First-principles data

HISS run on KCO2H [Cmcm], (100) surface, 5.8 Å film finished: ionization potential (IP) = 8.84 eV
HSE06 hybrid DFT run on SrTcO₃ [#12], (110) slab, 10.4 Å thick layer (remark: doubtful: it includes the strain energy of another functional's geometry) finished: surface energy per unit area = 0.80 J m⁻²
r2SCAN meta-GGA run on V₂W [#164] finished: atomic volume = 14.1 Å³/atom
r²SCAN+SOC run on La₁₃Zn₂ [#2], gallium atom occupying a zinc lattice site, substituted fraction x = 1/4 (remark: doubtful: it includes the strain energy of another functional's geometry) finished: substitution energy = -0.62 eV
HSE06 hybrid DFT run on TaNb₆MoC₄ [#156], neutral antisite niobium on the molybdenum sublattice, supercell of 48 atoms finished: DOS within ~0.4 eV of E_F = 0.278 states/eV per atom
PET-OMat-S (machine-learned potential) run on Mg₂MnRh₃ [#123], neutral missing magnesium atom, pure-element reservoirs, 24-atom supercell finished: formation energy = 3.02 eV
HSE06 hybrid DFT run on FeSn₄ [#124], (101) slab, 6.4 Å thick layer (remark: doubtful: it includes the strain energy of another functional's geometry) finished: surface energy per unit area = 0.21 J m⁻²
PBEsol+DMFT run on K₂TiO₃ [#63], strontium atom occupying a potassium lattice site, substituted fraction x = 1/12 finished: max. long-lived d moment (PM state) = 0.884 μB, largest instantaneous d-shell moment m_inst = 1.422 μB
HSE06 hybrid DFT run on SmRuGe [#129] finished: DOS within ~0.4 eV of E_F = 0.388 states/eV per atom, spin polarization ratio near the Fermi energy = 59.01 %, largest single-site spin moment (m_max) = 5.862 μB
rVV10 run on ScInS3 [Cc] finished: calculated maximum bandgap in the neighbourhood of the Fermi energy = 1.491 eV, calculated highest occupied to lowest unoccupied eigenvalue gap = 1.491 eV
r2SCAN meta-GGA run on Ir₂Pt [#139] finished: DOS within ~0.2 eV of E_F = 1.176 states/eV per atom, mean carrier speed at the Fermi energy = 4.964 10⁵ m/s
PET-OMat-S (machine-learned potential) run on Al₂PAs [#156], neutral missing phosphorus atom (site 2 of 4), pure-element reservoirs, 64-atom supercell finished: formation energy = 3.92 eV
OFR2 run on L12 PtNi₃ [#221] finished: DOS within ~0.4 eV of E_F = 1.385 states/eV per atom, spin polarization ratio near the Fermi energy = -57.12 %, largest single-site spin moment (m_max) = 0.750 μB
SCAN run on W₃TaNb₂Pt₆ [#12] finished: DOS within ~0.4 eV of E_F = 0.608 states/eV per atom
DFT (PBEsol) run on Cs₂CuAuI₆ [#139], (100) slab, 8.1 Å thick layer finished: electron affinity χ = 4.90 eV
r2SCAN meta-GGA run on ScPd2In7 [I4/mmm] finished: DOS within ~0.4 eV of E_F = 0.325 states/eV per atom
DFT (PBEsol) run on Rb₂K₂RhO₄ [#12] finished: calculated maximum bandgap in the neighbourhood of the Fermi energy = 0.495 eV, calculated highest occupied to lowest unoccupied eigenvalue gap = 0.495 eV
r2SCAN meta-GGA run on KAgF₆ [#166], (11-20) slab, 11.5 Å thick layer finished: ionization potential (IP) = 10.01 eV
DFT (PBEsol) run on Fr₂TaOCl₅ [#107] finished: calculated E_g (direct) = 2.822 eV
rVV10 run on LiO₈ [#2], beryllium atom occupying a lithium lattice site, substituted fraction x = 1/4 (remark: doubtful: a missing or small moment may come from starting with too little spin, or none) finished: mean distance between the dopant and its 6 nearest neighbours = 1.985 Å, volume change per atom = 0.764 %
r²SCAN+SOC run on Ti₂Se [#12], (100) slab, 6.9 Å thick layer finished: electron work function = 4.04 eV
DFT (PBEsol) run on B-Gd₂O₃, arsenic atom occupying an oxygen lattice site (site 3 of 5), substituted fraction x = 1/18 (remark: doubtful: the cells may differ in a second way, such as a distortion that only some of them made, so their differences needn't come from the stated change) finished: mean distance between the dopant and its 4 nearest neighbours = 2.757 Å
DFT-LDA run on ZrSnO₄ [#88] finished: atomic volume = 11.1 Å³/atom
DFT (PBEsol) run on MgC₂ [#136] finished: atomic volume = 12.6 Å³/atom